Within a mean-field microkinetic model on r2SCAN+rVV10//rev-vdW-DF2 (worse than guessing on published processes), thermal ALD of Ru on Ru(0001) using Ru(acac)2(CO)2 and Zn(C2H5)2 (doses: 10 Pa for 2 s then 100 Pa for 10 s, with 5 s purges, acac: acetylacetonate) (remark: this model missed its lab check; the model has no sink for the precursor's carbon, so any that stays limits growth; the cycles deposit an excess of the co-reactant's metal, with solid C favoured; the co-reactant alone keeps depositing its own metal; the outcome rests on a by-product's vapour pressure, which is very unsure) is found to have a net GPC (Ru, 200 °C) of 0.00 atoms/nm², a net GPC (Ru, 300 °C) of 0.00 atoms/nm² and a net GPC (Ru, 400 °C) of 0.00 atoms/nm².
interstitial O in a stack of monoclinic HfO2(010) between Mo(110) electrodes with 5.6 more O per nm² (1.5 Å from the electrode's outer plane at interface 2, 9.4×10¹³ per cm²) was studied in PBEsol (remark: one site in one model), where its Bader electron transfer from the defect to the electrode equals -0.86 and its net Bader charge of the O atom equals -1.14 e.
Within ωB97M-V//r2SCAN+rVV10, the reaction H2S(g) → SH* + H* (dissociative adsorption) at two atoms of one trimer (bare As and bare As) on bare InAs(111)B-(2×2) (1.92 nm² cell) (remark: not checked against measurements; other bonds change too) is found to have a reaction energy ΔE, separated reactants → product of 1.17 eV.
Within rev-vdW-DF2//r2SCAN+rVV10, the reaction AsCl3(g) → AsCl2* + Cl* (dissociative adsorption) at two bonded surface atoms (bare Ge and bare Ge) on otherwise H-passivated Ge(110) surface (1.36 nm² cell) (remark: not checked against measurements) is found to have an adsorption energy of the reactant before it reacts (negative values mean binding) of -0.48 eV and a reaction energy ΔE, separated reactants → product of -1.74 eV.
An O atom (bonded to 2 Si at 1.65 Å with an angle of 150°; 3.8 Å from the defect's centre; 0.2 Å into the Si0.75Ge0.25 from the interface) at interstitial H (charge +1; 3.8 Å into the Si0.75Ge0.25 from the interface) in a stack of SiO2 on Si0.75Ge0.25(001) strained to Si was studied in HSE06 ΔSCF (remark: atoms' shifts narrowly missed their lab check; one small model of the interface; the alloy is an ordered stand-in; includes this model's interface dipole), where its O 1s CLS vs. mean BE inside defect-free a-SiO2 equals -0.78 eV.
Within rev-vdW-DF2 on r2SCAN+rVV10 geometries, the reaction Si-O + HF → Si-F + H-O of one molecule with one Si-O bond in H-free a-SiO_xC_y with 9 at.% C (cell composition Si42C10O64) (mean over 3 typical bonds) (remark: barely checked against measurements; the glass is a bond-switching model; probably about 0.2 eV too low, to judge by coupled cluster on molecules; at some sites the attacked bond doesn't fully break; at some sites a higher saddle may lie on the way) is found to have a transition-state energy relative to the gas-phase molecule and pristine glass of 0.87 eV and an activation energy Ea from the lowest-energy pre-reaction state at the bond of 1.21 eV.
Within PBEsol + Boltzmann transport with a constant mean free path, beta′-TaRu (r2SCAN structure) (remark: not checked against measurements; the lattice has imaginary phonons at 295 K in one or more functionals) is found to have an orbital contribution to the transverse MR ratio (3-axis avg., B·λ = 100 T·nm) of 0.52 %, an orbital contribution to the transverse MR ratio (3-axis avg., B·λ = 1000 T·nm) of 20 %, a longitudinal orbital MR ratio [ρ(B) − ρ(0)]/ρ(0) at Bℓ = 100 T nm, three-axis mean of 0.23 % and a longitudinal orbital MR ratio [ρ(B) − ρ(0)]/ρ(0) at Bℓ = 1000 T nm, three-axis mean of 7.5 %.
Within a collision-limit estimate on ωB97M-V//PBE0-D3(BJ), the gas-phase reaction [Ge(OEt)2]2 → 2 Ge(OEt)2 (remark: not checked against measurements) is found to have an upper-limit estimate of log10(k∞ / s⁻¹) at T = 200 °C of 7.7, an upper-limit estimate of log10(k∞ / s⁻¹) at T = 300 °C of 9.8 and an upper-limit estimate of log10(k∞ / s⁻¹) at T = 400 °C of 11.3.
An O atom (bonded to 2 Ga and 1 Zn; 2.77 Å from the defect) at an O vacancy (charge 0; the missing O was bonded to 1 Ga and 2 Zn; nearest metals Ga at 1.5 Å, Zn at 1.6 Å, Zn at 2.0 Å, Zn at 3.5 Å and Zn at 3.6 Å) in amorphous In-Ga-Zn oxide (In:Ga:Zn = 1:1:2) was studied in r2SCAN (remark: not checked against measurements; a learned potential made the glass; with the core hole its sign may differ), where its O 1s binding energy shift in the initial-state approximation, relative to the O mean in the pristine film equals 0.08 eV and its initial-state chemical shift of the O 1s XPS binding energy from the same atom's defect-free value equals 0.02 eV.
Within r2SCAN, Hg incorporated on the Si sublattice (Hg_Si) in zincblende SiGe (an ordered alloy, charge -2) (remark: such values missed their lab check; one k-point can split like atoms by about 0.3 eV; the frozen core may make Si's shifts 10 to 20% too large) is found to have a mean initial-state Si 2p binding energy shift of 6 atoms at 3.9 Å from the defect centre, relative to the pristine crystal of -0.57 eV and a mean initial-state Si 2p binding energy shift of 5 atoms at 4.0 Å from the defect centre, relative to the pristine crystal of -0.57 eV.
Within optB88-vdW//rev-vdW-DF2, the reaction Al(C2H5)3Cl* → Al(C2H5)2Cl* + C2H5* on Al/Ir-terminated IrAl(110) (remark: the same calculation in rev-vdW-DF2 missed its lab check; a bond is so stretched that an adsorbate may be little more than its pieces; the barrier may be far too high, as the path may not begin at the reactant's lowest pose; the path may not begin at the reactant's pose; no saddle was found on the path) is found to have a maximum energy along the proposed reaction path, relative to the adsorbed reactant of 0.33 eV.
An added O atom (bonded to 2 Si at 1.63 Å with an angle of 135°; 1.9 Å into the amorphous SiO2 from the interface) at an N dangling bond (backed by two Si) with O in place of the N (charge 0; 1.9 Å into the amorphous SiO2 from the interface) in a stack of nitrided SiO2 on Si(001) was studied in r2SCAN ΔSCF on HSE06 geometries (remark: atoms' shifts narrowly missed their lab check; one small model of the interface), where its O 1s CLS vs. mean BE inside defect-free a-SiO2 equals -0.29 eV.
the aqueous half-reaction [WO(OH)2(H2O)3]²⁺ + H⁺ + e⁻ ⇌ [WO(OH)(H2O)4]²⁺ was studied in LC-ωPBE-D3(BJ)/SMD//B3LYP-D4 with no outer waters (remark: the same calculation in ωB97M-V/SMD missed its lab check; the method's mean absolute error on like measurements is 0.44 V), where its standard reduction potential on the SHE scale equals 0.23 V.
In-doped polar orthorhombic HfO2 (Pca2₁) with In on 6.25% of cation sites and charge-compensating vacancies on 1.56% of O sites ((001) film at 0% biaxial strain, one quasi-random Hf30In2O63 cell, single domain, axis 1 the long one and 3 along the polarization as counted from fluorite) was studied in r2SCAN (remark: not checked against measurements), where its piezoelectric coefficient e33 equals -1.09 C/m2, its piezoelectric coefficient e31 equals -1.62 C/m2, its piezoelectric coefficient e32 equals -1.23 C/m2, its piezoelectric coefficient e15 equals -0.20 C/m2 and its piezoelectric coefficient e24 equals 0.59 C/m2.
Within RPBE//rev-vdW-DF2, Al(N(CH3)2)F2 adsorbed on Al-terminated RuAl(100) (remark: the same calculation in rev-vdW-DF2 missed its lab check on binding energies) is found to have a ΔG of adsorption at 200 °C and a pressure of 10 Pa, harmonic adsorbate model of -0.48 eV, a ΔG of adsorption at 300 °C and a pressure of 10 Pa, harmonic adsorbate model of -0.19 eV and a ΔG of adsorption at 400 °C and a pressure of 10 Pa, harmonic adsorbate model of 0.10 eV.
V_O with added H near the a-Al2O3/a-In3GaZn2O8 interface (0.4 Å into the amorphous Al2O3 from interface 2) was studied in HISS (remark: one site in one model; a nearby site is lower; a lower state of another sort isn't counted; includes a wider rearrangement of the stack; a lower structure may be missing; the passivant doesn't stay bonded at the defect; not checked against measurements), where its H binding energy at fixed charge state q = +2 (free-atom reference, positive = bound) equals 1.44 eV.
YAu2Si2 in I4/mmm, tetragonal was studied in r2SCAN + SOC + Boltzmann transport (remark: the same calculation in r2SCAN missed its lab check), where its ρa(673 K), phonon-limited equals 47.3 micro-ohm cm, its ρph along the c axis at 673 K equals 45.0 micro-ohm cm and its phonon-limited electrical resistivity at 673 K, averaged over directions equals 46.5 micro-ohm cm.
Within r2SCAN + Boltzmann transport with a constant mean free path, NbRh in P4/mmm, tetragonal (r2SCAN structure) (remark: this method missed its lab check; the lattice has imaginary phonons at 295 K in one or more functionals) is found to have an effective carrier density derived from the magnitude of the averaged Hall coefficient at 295 K of 8.57 ×10²² cm⁻³ and a μH(295 K) per nm of mean free path of 1.25 cm²/Vs.
O-site vacancy in the amorphous phase of Ga2O3 (180-atom sample no. 4) was studied in DD-PBE0 + transition-state theory with r2SCAN prefactors (remark: a learned potential made the glass; not checked against measurements; corrected for the glass's own relaxation; a lower path may be missing), where its log10 of the defect diffusion coefficient in cm²/s at 100 °C, with the Fermi level at the CBM and trapping at charge 0 equals -44.1, its log10 of the defect diffusion coefficient in cm²/s at 200 °C, with the Fermi level at the CBM and trapping at charge 0 equals -34.7, its log10 of the defect diffusion coefficient in cm²/s at 300 °C, with the Fermi level at the CBM and trapping at charge 0 equals -28.6 and its log10 of the defect diffusion coefficient in cm²/s at 400 °C, with the Fermi level at the CBM and trapping at charge 0 equals -24.2.
Within r2SCAN-D4//ωB97X-D3(BJ), the SiH(OH2) + H channel of gas-phase SiH2(OH2) dissociation (remark: not checked against measurements) is found to have a BDE at 0 K of 3.15 eV.
1,2,4-triazole adsorbed on amorphous Si3N4 with 4.3 NH2 and 4.3 NH per nm² (coverage 0.86 per nm², intact) was studied in HSE06-D3//r2SCAN+rVV10 (remark: not checked against measurements; one small patch, and a learned potential made the glass; the surface is metastable, as it has a lower form), where its adsorption energy (negative if bound) equals -1.12 eV.
SiH3(NMe2) adsorbed on hydroxylated monoclinic HfO2(-111), with 2.3 terminal OH, 2.3 bridging OH and 2.3 H2O per nm² (coverage 0.76 per nm², intact) was studied in r2SCAN+rVV10, where its shortest bond from adsorbate N to surface Hf equals 2.37 Å, its shortest bond from adsorbate H to surface Hf equals 2.02 Å, its shortest bond from adsorbate Si to surface O equals 1.82 Å, its maximum adsorption-induced Si–H bond length change equals 0.208 Å, its maximum adsorption-induced Si–N bond length change equals 0.167 Å and its maximum adsorption-induced C–N bond length change equals 0.031 Å.
an individual Ir ad-atom on Ir(111) whose topmost layer has one in four atoms replaced by Al was studied in r2SCAN+rVV10 (remark: the added element's arrangement is assumed), where its shortest distance to an Al atom at the most stable adsorption site equals 2.38 Å, its perpendicular height over the clean surface's highest atom, in the most favorable site equals 1.62 Å, its Bader charge at the preferred adsorption site equals -0.62 e and its absolute Hirshfeld spin moment of the adatom at its most stable site equals 0.55 Bohr magnetons.
An O atom (bonded to 1 In and 2 Ga; 2.21 Å from the defect) at interstitial H (charge +1; as a hydroxyl; nearest metals Ga at 2.3 Å, Zn at 2.6 Å, Zn at 2.7 Å, Ga at 2.9 Å and In at 3.1 Å) in low-density a-InGaZnO4 (ρ = 5.53 g/cm³) was studied in r2SCAN (remark: not checked against measurements; a learned potential made the glass; without the cell's charged background, about 0.2 eV higher per unit of positive charge; with the core hole its sign may differ), where its O 1s binding energy shift in the initial-state approximation, relative to the O mean in the pristine film equals 0.41 eV and its initial-state chemical shift of the O 1s XPS binding energy from the same atom's defect-free value equals 0.20 eV.
Within B3LYP-D4/C-PCM, the first intermediate in the aqueous cleavage of the Si-N bond of Si(NH2)2F-NHSiH3 (a cluster model of silicon nitride) by HF with H3O⁺ (3 further explicit waters, etchant at 1 mol/L, its parts already together, associative path; at this point: adduct) is found to have a d(Si–N) for the bond to the leaving group of 1.703 Å.
NaCl-type AlN with Hf on 6.25% of cation sites, compensated by 2.08% cation-site vacancies (stress-free, one quasi-random Al44Hf3N48 cell) was studied in HSE06 on r2SCAN+rVV10 geometries (remark: not checked against measurements), where its E_VBM − E_VBM(wurtzite), aligned at the anions equals -0.52 eV and its E_CBM − E_CBM(wurtzite), aligned at the anions equals -0.75 eV.
the gas-phase dissociative electron attachment e⁻ + Hf(OMe)4(AsH3) → Hf(OMe)4⁻ + AsH3 was studied in r2SCAN-D4//ωB97X-D3(BJ) (remark: not checked against measurements), where its 0 K thermochemical limit for the reaction equals 0.68 eV.
the reaction of [ReO3(OH)(H2O)] with H2O2 in water to give [ReO2(O2)(OH)(H2O)] and H2O (ligand, in any protonation state: peroxide) was studied in r2SCAN-D4/SMD//B3LYP-D4 with no outer waters (remark: not checked against measurements, and ωB97M-V/SMD's mean absolute error on binding constants is 8.1 log units), where its log K value for the reaction at 25 °C equals -2.0.
Within LAK on r2SCAN geometries, an O atom (bonded to 3 In and 1 Ga; 3.73 Å from the defect) at an O vacancy holding one H (charge +1; as H on metal; the missing O was bonded to 3 In and 1 Ga; nearest metals Ga at 2.0 Å, In at 2.3 Å, In at 2.4 Å, In at 2.5 Å and In at 2.9 Å) in amorphous In-Ga-Zn oxide (In:Ga:Zn = 3:1:1) (remark: such values missed their lab check; a learned potential made the glass) is found to have a ¹⁷O quadrupolar coupling constant C_Q of 1.71 MHz.
Within scalar-relativistic r2SCAN, an isolated pair of neutral Cs atoms (lowest electronic state found, spin-unrestricted) is found to have a difference between the numbers of majority- and minority-spin electrons at 0.35 Å of 0.00, a difference between the numbers of majority- and minority-spin electrons at 0.4 Å of 0.00, a difference between the numbers of majority- and minority-spin electrons at 0.45 Å of 0.00, a difference between the numbers of majority- and minority-spin electrons at 0.5 Å of 2, a difference between the numbers of majority- and minority-spin electrons at 0.6 Å of 2 and a difference between the numbers of majority- and minority-spin electrons at 0.7 Å of 2.
Within LDA, wurtzite Al0.67Sc0.33N alloyed with La at 16.7% of the cation sites ((0001) film at -2% biaxial strain, one quasi-random Al24Sc16La8N48 cell) (remark: not checked against measurements) is found to have an ε11^S (static, ⊥ c) of 14.50 and an ε33^S (static) of 16.81.
Within scalar-relativistic MP2, a free pair of neutral magnesium and ruthenium atoms (lowest electronic state found, spin-unrestricted) (remark: unlike r2SCAN's) is found to have a difference between the numbers of majority- and minority-spin electrons at 0.25 Å of 0.00, a difference between the numbers of majority- and minority-spin electrons at 0.3 Å of 0.00 and a difference between the numbers of majority- and minority-spin electrons at 0.7 Å of 4.